Computed values

When O on C's site next to a vacancy of C in 4H-SiC [P63mc] (in its lowest form at each charge) is calculated with DFT-r2SCAN (remark: not checked against measurements), the ΔV_rel (q = +1, EF = EV) is -2.1 Å^3, the relaxation volume in charge state +1 with the Fermi level at the conduction band minimum is -1.7 Å^3, the dE_f/dε_∥ ((001) biaxial strain, tension positive, charge state +1, EF = E_VBM) is 256 meV/%, the strain sensitivity of the defect formation energy under [100] uniaxial tensile stress, signed minimum over orientations (q = +1, Fermi level at VBM) is -20 meV/% and the maximum strain derivative of the defect formation energy over orientations, uniaxial tension along [100], charge state +1, Fermi level at the VBM is 164 meV/%.
When S on O's site next to a vacancy of O in monoclinic HfO2 [P21/c] (in the lowest form on its migration path) is calculated with DFT-HSE06 (remark: a rival form or path lies close; not checked against measurements), the ΔV_rel (q = +2, EF = EV) is 8.1 Å^3 and the relaxation volume in charge state +2 with the Fermi level at the conduction band minimum is 8.2 Å^3.